formula  space group  system  method  average lattice thermal conductivity at 300 K (HSE06) [W/mK]  LTC in the most thermally resistive direction at 300 K from the phonon Boltzmann equation at the HSE06 level [W/mK]  κ_L anisotropy (max/min) at 300 K from the HSE06 phonon BTE  average phonon broadening relative to mode frequency at 300 K from the BTE with the HSE06 hybrid functional [%]  off-diagonal fraction κ_OD/κ_L at 300 K from phonon Boltzmann transport at the HSE06 level [%]
ScNiAs  F-43m, cubic  temperature: 300  Boltzmann equation in the hybrid HSE06  17.2  17.21  1.00  0.43  0.37